Calculated properties

AlN(10-10), with one NH2 on each top Al and one H on each top N, N atom (in CH6AlN2; bonded to H, N and Al; accepting 2 H bonds from N, donating an H bond to N) of the adsorbed product of the step N-AlMe2* + N2H4 → N-AlMe(NHNH2)* + CH4 (earlier: AlMe3 monomer binds at N-H and loses Me as CH4), coverage 1.08 per nm² | PBEsol ΔSCF on r2SCAN+rVV10 geometries (remark: its lab check passed, but had no case like this; the product may have lower forms) | core-level N 1s binding energy (from the vacuum level of the adsorbate-free surface, calibrated to one measured line): 402.39 eV | core-level N 1s binding-energy shift (relative to the substrate's own line): 1.45 eV
β-Si3N4 (0001) with surface densities of 6.0 nm⁻² for NH2 and 6.0 nm⁻² for NH, N atom (in C4H13N2Si; bonded to 2 C and Si) of the adsorbed product of the step N-SiH2(NEt2)* + NH2 → N-SiH(NH2)(NEt2)* + H (earlier: SiH2(NEt2)2 binds at N-H and loses NEt2 as HNEt2), coverage 0.67 per nm² | r2SCAN ΔSCF on r2SCAN+rVV10 geometries (remark: its lab check passed, but had no case like this; the product may have lower forms) | core-level N 1s binding energy (from the vacuum level of the adsorbate-free surface, calibrated to one measured line): 402.50 eV | core-level N 1s binding-energy shift (relative to the substrate's own line): 2.08 eV | initial-state part of the N 1s shift (relative to the substrate's own line): 1.36 eV | final-state (screening) part of the N 1s shift (relative to the substrate's own line): 0.72 eV
monoclinic ZrO2(-111) hydroxylated to 4.5 bridged OH groups/nm², N atom (in C6H16HfN2; bonded to 2 C and Hf; accepting an H bond from O) of the adsorbed product of the step O-H* + O-Hf(NEtMe)3* → (O)2Hf(NEtMe)2* + HNEtMe (earlier: Hf(NEtMe)4 binds at O-H and loses NEtMe as HNEtMe), coverage 0.75 per nm² | HSE06 ΔSCF on r2SCAN+rVV10 geometries (remark: its lab check passed, but had no case like this; the product may have lower forms) | core-level N 1s binding energy (from the vacuum level of the adsorbate-free surface, calibrated to one measured line): 402.24 eV
α-cristobalite SiO2(101) surface with 4.9 single silanol groups per nm², N atom (in C6H18N3Zr; bonded to 2 C and Zr; one of 2 alike) of the adsorbed product of the step O-Zr(NEtMe)3* + NH3 → O-Zr(NH2)(NEtMe)2* + HNEtMe (earlier: Zr(NEtMe)4 binds at O-H and loses NEtMe as HNEtMe), coverage 0.61 per nm² | PBEsol ΔSCF on r2SCAN+rVV10 geometries (remark: its lab check passed, but had no case like this; the product may have lower forms) | core-level N 1s binding energy (from the vacuum level of the adsorbate-free surface, calibrated to one measured line): 403.04 eV
Ru(0001), with a quarter layer of O in hcp hollows (2×2), N atom (bonded to 2 H and C, and to Ru of the surface) of intact adsorbed MeNH2, coverage 0.99 per nm² | r2SCAN ΔSCF on r2SCAN+rVV10 geometries (remark: its lab check passed, but had no case like this) | core-level N 1s binding energy (from the Fermi level, calibrated to one measured line): 399.76 eV
aminated (001) surface of monoclinic HfO2 with 3.8 bridging NH2 and 3.8 bridging OH groups per nm², N atom (bonded to 2 H and N, and to Hf of the surface; donating an H bond to O) of intact adsorbed N2H4, coverage 0.95 per nm² | r2SCAN ΔSCF on r2SCAN+rVV10 geometries (remark: its lab check passed, but had no case like this; the surface is metastable, as it has a lower form) | core-level N 1s binding energy (from the vacuum level of the adsorbate-free surface, calibrated to one measured line): 405.37 eV
a-InGaZnO4 (6.9 OH/nm²), N atom (in C4H13N2OSn; bonded to 2 C and Sn, and to Ga of the surface) of the adsorbed product of the step O-Sn(NMe2)3* + H2O → O-Sn(NMe2)2(OH)* + HNMe2 (earlier: Sn(NMe2)4 binds at O-H and loses NMe2 as HNMe2), coverage 0.86 per nm² | PBEsol ΔSCF on r2SCAN+rVV10 geometries (remark: its lab check passed, but had no case like this; one small patch, and a learned potential made the glass; the surface is metastable, as it has a lower form; the product may have lower forms) | core-level N 1s binding energy (from the vacuum level of the adsorbate-free surface, calibrated to one measured line): 403.52 eV
bare Pt(111), N atom (bonded to 2 C and Si, and to Pt of the surface; one of 2 alike) of intact adsorbed SiMe2(NMe2)2, coverage 0.94 per nm² | r2SCAN ΔSCF on r2SCAN+rVV10 geometries (remark: its lab check passed, but had no case like this) | core-level N 1s binding energy (from the Fermi level, calibrated to one measured line): 399.34 eV
hydroxyl-covered β-Ga2O3(010) slab with 5.8 terminal and 5.8 bridging OH per nm² of surface, N atom (in C11H25HfN3; bonded to H, 2 C and Hf) of reacted HfCp(NMe2)3 (turned into C11H25HfN3 (with H2 from the slab, on O)), coverage 0.73 per nm² | HSE06 ΔSCF on r2SCAN+rVV10 geometries (remark: its lab check passed, but had no case like this; other products may be lower) | core-level N 1s binding energy (from the vacuum level of the adsorbate-free surface, calibrated to one measured line): 405.74 eV
bilayer of a-Al2O3 on top of a-InGaZn4O7, added N atom (bonded to 2 Al at 1.84 to 1.94 Å, 1 Ga at 1.97 Å and 1 Zn at 2.00 Å; 1.2 Å into the amorphous Al2O3 from the interface) at an O vacancy with 2 N in place of 2 O beside it (charge +3; spin moment 1 μB; 1.3 Å into the amorphous Al2O3 from the interface) in a stack | r2SCAN ΔSCF on HSE06 geometries (remark: atoms' shifts narrowly missed their lab check; one small model of the interface; the mean of any spin-split line; includes a wider rearrangement of the stack; atoms move off their sites) | core-level N 1s binding energy (on a scale that puts the mean O 1s line of the amorphous Al2O3 at 531 eV, calibrated to one measured line of each element): 397.42 eV
clean cubic TaN(100) in a distorted geometry, N atom (bonded to 2 C and Si) of intact adsorbed SiH3(NiPr2), coverage 0.65 per nm² | RPBE ΔSCF on r2SCAN+rVV10 geometries (remark: its lab check passed, but had no case like this; the thin slab distorts; the surface is metastable, as it has a lower form; the slab is probably too thin, so it may be 0.4 eV off; at best metastable, as a reacted form is lower; the hole is probably overscreened in this small cell) | core-level N 1s binding energy (from the Fermi level, calibrated to one measured line): 399.05 eV | core-level N 1s binding-energy shift (relative to the substrate's own line): 0.60 eV
bare GaN(10-10) surface, surface N atom (bonded to 3 Ga, and to Al of the adsorbate; level with the adsorbate-free surface's top heavy atom) beside intact adsorbed AlMe2Cl, coverage 1.01 per nm² | r2SCAN ΔSCF on r2SCAN+rVV10 geometries (remark: its lab check passed, but had no case like this; at best metastable, as a reacted form is lower) | core-level N 1s binding energy (from the vacuum level of the adsorbate-free surface, calibrated to one measured line): 401.60 eV | core-level N 1s binding-energy shift (relative to the substrate's own line): -0.19 eV | initial-state part of the N 1s shift (relative to the substrate's own line): -0.50 eV | final-state (screening) part of the N 1s shift (relative to the substrate's own line): 0.31 eV
OH/H-terminated Ge(100)-(2×1) (one of each per dimer, all OH on the same side of the dimer row), N atom (in C11H24HfN3; bonded to 2 C and Hf; accepting an H bond from O; one of 2 alike) of reacted HfCp(NMe2)3 (turned into C11H24HfN3 (with H from the slab, on O)), coverage 0.78 per nm² | PBEsol ΔSCF on r2SCAN+rVV10 geometries (remark: its lab check passed, but had no case like this; other products may be lower) | core-level N 1s binding energy (from the vacuum level of the adsorbate-free surface, calibrated to one measured line): 402.01 eV
Si(100)-(2×1) with two Cl atoms per dimer, one at each end, N atom (in C4H11N; bonded to 2 H and C, and to Si of the surface; donating 2 H bonds to Cl) of reacted tBuNH2 (bonded to the surface, from which Cl came loose), coverage 0.85 per nm² | HSE06 ΔSCF on r2SCAN+rVV10 geometries (remark: other products may be lower) | core-level N 1s binding energy (from the vacuum level of the adsorbate-free surface, calibrated to one measured line): 406.08 eV
pristine copper (110) substrate, N atom (in C2H6N; bonded to 2 C, and to 2 Cu of the surface) of the adsorbed product of the step SiMe3(NMe2) → SiMe3* + NMe2*, coverage 0.93 per nm² | r2SCAN ΔSCF on r2SCAN+rVV10 geometries (remark: its lab check passed, but had no case like this; the product may have lower forms) | core-level N 1s binding energy (from the Fermi level, calibrated to one measured line): 397.68 eV
Cl/Si0.5Ge0.5(100)-(2×1) with two Cl per dimer, one on each atom, N atom (in C8H24HfN4; bonded to 2 C and Hf; one of 3 alike) of reacted Hf(NMe2)4 (turned into C8H24ClHfN4 (with Cl from the slab, on Si)), coverage 0.82 per nm² | HSE06 ΔSCF on r2SCAN+rVV10 geometries (remark: its lab check passed, but had no case like this; one random arrangement of the alloy; other products may be lower) | core-level N 1s binding energy (from the vacuum level of the adsorbate-free surface, calibrated to one measured line): 402.80 eV